Calculated properties

YMg2Rh2 [P4/mbm] / r2SCAN / intraband plasma frequency 3.79 eV / rms electron group velocity at E_F 5.71 ×10⁵ m/s / electrical resistivity times electron MFP 20.3 ×10⁻¹⁶ Ω m² / ω_p,min 3.18 eV / max. plasma freq. 4.78 eV / ρλ along the most favorable axis 12.9 ×10⁻¹⁶ Ω m²
VFe3Ni4 [I4/mmm] / r2SCAN / atomic volume 11.3 A^3/atom
monoclinic YMnInTe3 (yttrium manganese indium telluride) [P21/m, #11] / r²SCAN+rVV10 / electron effective mass at 8° from [101] 0.74 m0 / electron effective mass at 13° from [10−1] 1.5 m0 / effective mass of electrons along the crystallographic b axis 1.9 m0
monoclinic intermetallic Y3Rh4Ga2 [C2/m, #12] / r2SCAN / optical reflectivity R at 450 nm 51 % / optical reflectivity R at 550 nm 53 % / optical reflectivity R at 633 nm 55 % / optical reflectivity R at 650 nm 56 %
monoclinic LaBiO2S [P21/m, #11] / r²SCAN shifted to the HSE06 gap / RI at 589 nm (along b) 2.46 / 589 nm index of refraction with vibration direction approximately normal to (100) 2.50 / index of refraction at 589 nm for light polarized 3° from the c-axis 2.58
CrFe6Ge [P4/mmm] / r2SCAN / volume-normalized absorption cross section of a small nanosphere in water (400–700 nm) 13 μm²/μm³ / volume-normalized absorption cross section of a small nanosphere in water (700–1350 nm) 3.9 μm²/μm³
monoclinic intermetallic Ba3RhCu [P21/m, #11] / r2SCAN / 46 component of the elastic stiffness tensor in Voigt notation -2.6 GPa
C16H16NOP [P21] / r²SCAN+rVV10 / distance to the convex hull 208 meV atom⁻¹ / energy of cohesion 4.97 eV atom⁻¹ / ρ_calc 1.33 g/cm^3
NaCuPuS3 [Cmcm] / r2SCAN / distance to the convex hull 0.0 meV atom⁻¹ / energy of cohesion 4.26 eV atom⁻¹ / ρ_calc 5.49 g/cm^3 / formation energy E_f calculated with spin–orbit coupling (SOC) -1.426 eV atom⁻¹
hexagonal PuSi2 (plutonium silicide) [P6/mmm, #191] / r2SCAN / optical dielectric constant (real part, 633 nm) -0.98 / ε_2 at 633 nm 31
C10H18O6 [P21/c] / r²SCAN+SOC / spin-splitting energy ΔE (VB) 0.00 meV / k-linear spin-splitting coefficient of the valence band 0.00 eV Å / spin-orbit-induced spin splitting in the conduction band 0.00 meV / conduction-band spin-splitting coefficient α 0.00 eV Å
Y2Ni2Ga [Immm] / r2SCAN / calculated VBM–CBM gap 0.00 eV
triclinic CoTi3V2(PO4)6 [P1, #1] / r²SCAN+U / magnetic moment per atom 0.25 μ_B/atom
Cu3MoO3F3 [R3] / r2SCAN / m_e* (DOS) 1.4 m0 / CB effective density of states at 300 K 4.3e+19 per cm³ / energy difference between the first and second conduction bands 0.39 eV / effective hole mass 20 m0 / density of states effective mass of holes 21 m0 / valence-band effective DOS at 300 K 2.4e+21 per cm³
Cs2KTlSb2 [Ibam], 121Sb Mössbauer spectrum / r²SCAN+rVV10 / isomeric shift of Sb referred to InSb 0.06 mm/s / Sb Mössbauer quadrupole coupling constant e²qQ 14.28 mm/s / V_zz at the Sb nucleus -32.6 ×10²¹ V/m² / Sb-site field-gradient asymmetry parameter 0.17
monoclinic Tl4TiSe4 (thallium titanium selenide) [P21/c, #14] / r²SCAN+rVV10 shifted to the HSE06 gap / long-wavelength index of refraction 2.87 / electronic part of the relative permittivity (ε_el) 8.22 / index of refraction at 589 nm 3.26 / optical anisotropy Δn in the long-wavelength limit 0.105 / birefringence value (Δn) at λ = 589 nm 0.155 / E_onset (direct absorption, α = 1/μm) 2.68 eV
SrB2Cl8 [C2/c] / r²SCAN+rVV10 shifted to the HSE06 gap / n(589 nm) for E ⊥ bc 1.71 / index of refraction for c-polarized light (589 nm) 1.72 / RI at 589 nm (along b) 1.73
tetragonal Ca2HfPt7As3 (calcium hafnium platinum arsenide) [I-4m2, #119] / r2SCAN / DOS at the Fermi level 0.29 per eV per atom
CaYNiO4 [I4mm] / r²SCAN+U / Ca 3d partial density of states at the Fermi level per eV per Ca atom 0.013 / Y 4d partial density of states at the Fermi level per eV per Y atom 0.016 / Ni 3d partial density of states at the Fermi level per eV per Ni atom 0.26 / O 2p partial density of states at the Fermi level per eV per O atom 0.14
monoclinic C6H10N3O11P2Tb [C2/c, #15] / r²SCAN+rVV10 / average Bader charge of Tb 2.37 e / average Bader charge of C 0.52 e / average Bader charge of P 3.68 e / average Bader charge of O -1.21 e / average Bader charge of N -0.57 e / average Bader charge of H 0.22 e
orthorhombic intermetallic V3Rh2Ir [Ima2, #46] / r2SCAN / intraband plasma frequency 2.85 eV / rms electron group velocity at E_F 2.96 ×10⁵ m/s / electrical resistivity times electron MFP 19.8 ×10⁻¹⁶ Ω m² / ω_p,min 2.31 eV / max. plasma freq. 3.57 eV / ρλ along the most favorable axis 12.5 ×10⁻¹⁶ Ω m²
tetragonal intermetallic Mg12In3Bi [P4/mmm, #123] / r2SCAN / ρ × λ (worst axis) 15.5 ×10⁻¹⁶ Ω m²
C12H14I6N2 [P-1] / HSE06 / calculated VBM–CBM gap 1.93 eV
hexagonal intermetallic Y6RhBi2 [P-62m, #189] / r²SCAN+rVV10 / modulus of rigidity 34.4 GPa / Young's modulus E 87.8 GPa / Poisson ratio 0.27 / ρ_calc 6.96 g/cm^3 / bulk modulus −V(∂P/∂V) 65.0 GPa / universal anisotropy index (5G_V/G_R + K_V/K_R − 6) 0.22